Calculated properties

We ran r²SCAN+D3(BJ) on Cs2SeI4 (space group I4/mmm) (-1.2% biaxial strain in the (001) plane) (remark: without LO-TO splitting) and found that its highest phonon wavenumber at q = 0 (without LO–TO splitting) is 140 cm^-1.
When monoclinic AgAlSO5 (space group C2/c, no. 15) is calculated with DFT (PBEsol) (remark: without LO-TO splitting), the highest phonon wavenumber at q = 0 (without LO–TO splitting) is 1091 cm^-1.
When AgCoP (space group P4/nmm) is calculated with DFT (PBEsol) (remark: without LO-TO splitting), the highest phonon wavenumber at q = 0 (without LO–TO splitting) is 367 cm^-1.
We ran DFT (PBEsol) on InGaSc4N6 (space group Cm) (remark: without LO-TO splitting) and found that its highest phonon wavenumber at q = 0 (without LO–TO splitting) is 663 cm^-1.
When Cu3VS2Te2 (space group Cmm2) is calculated with DFT (PBEsol) (remark: without LO-TO splitting), the highest phonon wavenumber at q = 0 (without LO–TO splitting) is 429 cm^-1.
We ran PET-OMAD-S+D3(BJ) (machine-learned potential) on trigonal SrMgPCl (space group P3m1, no. 156) (remark: without LO-TO splitting) and found that its highest phonon wavenumber at q = 0 (without LO–TO splitting) is 325 cm^-1.
We ran rVV10 on orthorhombic zinc bismuth iodide (ZnBiI) (space group Cmcm, no. 63) (-1.6% uniaxial strain along [001]) (remark: without LO-TO splitting) and found that its highest phonon wavenumber at q = 0 (without LO–TO splitting) is 174 cm^-1.
We ran DFT (PBEsol) on orthorhombic barium zinc bismuth phosphide (Ba2Zn4Bi3P) (space group C222, no. 21) (-1.5% biaxial strain in the (001) plane) (remark: without LO-TO splitting) and found that its highest phonon wavenumber at q = 0 (without LO–TO splitting) is 221 cm^-1.